Calculations on Ir1 Pt2 Sc2 Zr3 (space group No. 40) (species: O2) with r2SCAN yield an exothermicity of the O$_2$ uptake reaction of 12.42 eV per molecule and a first-step gravimetric O$_2$ capacity of 0.8 %.